DFT-HSE06 gives a free-standing 2D crystal of bismuth selenobromide (remark: doubtful) an E_vac − E_CBM of 4.5 eV.
DFT-HSE06 predicts that Cs2GeF2Cl4 (1 0 0) (I4/mmm, No. 139) (14.0 Å slab) has an E_vac − E_CBM of 3.0 eV.